Calculated properties

(11-20) GaBNP surface (space group P3m1), 9.5 Å slab; PBEsol; surface energy: 1.1 J/m2
(100) HfIr₂In surface (space group I4/mmm), 4.3 Å slab; PBEsol; surface energy: 2.1 J/m2
(10-10) MoCr₂ surface (space group P6₃/mmc), 8.2 Å slab; PBEsol; surface energy: 3.3 J/m2
(11-20) Pt₂Sn₃ surface (space group R-3c), 10.2 Å slab; r2SCAN; surface energy: 1.0 J/m2
(001) FePd₃Cu surface (space group Cmcm), 5.8 Å slab; PBEsol; surface energy: 2.0 J/m2
(010) CaAu₃Sn₃ surface (space group P2₁/m), 7.0 Å slab; HSE06 (remark: doubtful: it includes the strain energy of another functional's geometry); surface energy: 0.6 J/m2
BeSiSb2 (space group I-42d), (110) surface, 6.1 Å film; LAK (remark: doubtful: it includes the strain energy of another functional's geometry); surface energy: 0.9 J/m2
(010) Ba₂In₂Bi₂P surface (space group C2/m), 6.5 Å slab; r2SCAN; surface energy: 0.6 J/m2
(110) TaW surface (space group Fd-3m), 6.8 Å slab; r2SCAN; surface energy: 3.1 J/m2
Pb3CdSnTe5 (space group Cm), (010) surface, 4.5 Å film; vdW-DF2 (remark: doubtful: it includes the strain energy of another functional's geometry); surface energy: 0.2 J/m2
(100) LaRu₂GeP surface (space group I4mm), 8.3 Å slab; PET-OMat-S (machine-learned potential); surface energy: 1.6 J/m2
(11-20) BaGeAs surface (space group P-6m2), 9.2 Å slab; r2SCAN; surface energy: 0.3 J/m2
InGa3P3Sb (space group P3m1), (11-20) surface, 6.0 Å film; PET-OMat-S (machine-learned potential); surface energy: 0.5 J/m2
ZrTiMn4 (space group P-3m1), (10-10) surface, 4.1 Å film; LDA+SOC (remark: doubtful: it includes the strain energy of another functional's geometry); surface energy: 3.1 J/m2
(11-20) TaMo₅ surface (space group P-3m1), 8.9 Å slab; r2SCAN+SOC (remark: doubtful: it includes the strain energy of another functional's geometry); surface energy: 3.0 J/m2
(11-20) Hf₃Co₂NiSi₃ surface (space group P3m1), 3.9 Å slab; PBEsol; surface energy: 1.9 J/m2
(110) Heusler TiFe₂Si surface, 4.0 Å slab; BEEF-vdW (remark: doubtful); surface energy: 2.5 J/m2
(010) Ga₂S₂Te surface (space group Cc), 6.9 Å slab; PBEsol; surface energy: 0.5 J/m2
(010) Sc₆PAs₅ surface (space group C2/m), 11.4 Å slab; PBEsol; surface energy: 1.5 J/m2
(100) TiMo₆ surface (space group Fmmm), 7.8 Å slab; N12 (remark: doubtful: it includes the strain energy of another functional's geometry); surface energy: 3.3 J/m2
(110) AuSnBi surface (space group F-43m), 4.8 Å slab; PBEsol; surface energy: 0.5 J/m2
(11-20) Hf₂N₂Se surface (space group P6₃/mmc), 3.6 Å slab; r2SCAN; surface energy: 1.4 J/m2
TiGeN2O (space group Cc), (010) surface, 6.0 Å film; PBEsol; surface energy: 1.4 J/m2
(100) Ti₃W₄ surface (space group Fmm2), 7.9 Å slab; HISS (remark: doubtful: it includes the strain energy of another functional's geometry); surface energy: 3.3 J/m2
Ag3Al (space group C2/c), (001) surface, 11.7 Å film; mBEEF (remark: doubtful: it includes the strain energy of another functional's geometry); surface energy: 0.8 J/m2
delafossite CuAlO2 (space group R-3m), (11-20) surface, 5.7 Å film; PBEsol; surface energy: 1.4 J/m2
(10-10) CoNiAs surface (space group P-62m), 15.6 Å slab; AM05 (remark: doubtful: it includes the strain energy of another functional's geometry); surface energy: 1.7 J/m2
(10-10) Hf₂NbC₃ surface (space group P-3m1), 8.4 Å slab; PBEsol; surface energy: 3.8 J/m2
(11-20) TiAgIn surface (space group P6₃/mmc), 7.0 Å slab; r2SCAN+D3(BJ); surface energy: 1.5 J/m2
(110) MgY₂Au surface (space group P4/mmm), 7.8 Å slab; HISS+SOC (remark: doubtful: it includes the strain energy of another functional's geometry); surface energy: 1.1 J/m2
(010) MgNiIn surface (space group Pnma), 8.6 Å slab; HSE06 (remark: doubtful: it includes the strain energy of another functional's geometry); surface energy: 1.0 J/m2
Mn2CoZn (space group P4mm), (110) surface, 4.0 Å film; MACE-MPA-0 (machine-learned potential); surface energy: 1.6 J/m2